According to r2SCAN, Si on B's site next to interstitial H in cubic BAs in F-43m (charge 0, C3v symmetry) has a length of the H–Si bond at the defect center in a supercell of 64 lattice sites with single-k-point sampling of 1.522 Å and a total magnetic moment (spin contribution) of 0 μB.